Calculated properties

DFT-PBEsol run on ZnMn2TiO6 [No. 146] (remark: without LO-TO splitting) finished: highest phonon wavenumber at q = 0 (without LO–TO splitting) = 630 cm⁻¹
optB86b-vdW run on Cu3Mg [No. 221] finished: ν (Hill average) = 0.318, speed of sound (longitudinal, polycrystalline) = 4.892 km s⁻¹, polycrystalline shear wave velocity = 2.530 km s⁻¹, elastic Debye temperature θ_D = 357.4 K